We ran HSE06 on r2SCAN geometries on an O atom (bonded to 2 In and 1 Zn; 2.41 Å from the defect) at an O vacancy holding two H (charge +2; as one H on metal and a hydroxyl; the missing O was bonded to 2 In, 1 Ga and 1 Zn; nearest metals Ga at 1.9 Å, Zn at 2.1 Å, In at 2.3 Å, In at 2.5 Å and Zn at 3.3 Å) in a-InGaZnO4 (cooling rate 3 K/ps) (remark: such values missed their lab check; a learned potential made the glass) and found that its ¹⁷O quadrupolar coupling constant C_Q is 6.65 MHz.
We ran r2SCAN+rVV10 on a surface Ir atom (bonded to 9 Ir, and to C of the adsorbate; 1.1 Å below the adsorbate-free surface's top heavy atom; one of 2 alike) beside reacted InMe3 (split into CH3In (on Ir) and 2 × CH3 (on Ir)) on Ir(111) with a quarter monolayer of O adsorbed at fcc hollows in a (2×2) pattern (coverage 0.98 per nm²) (remark: other products may be lower) and found that its min. Ir-Ir bond distance is 2.70 Å, its longest Ir–Ir bond length is 2.77 Å and its interatomic distance of the Ir-C bond (substrate to adsorbate) is 2.11 Å.